DFT results

r²SCAN run on Pb6TeO12 in R3 finished: bulk modulus B = 96 GPa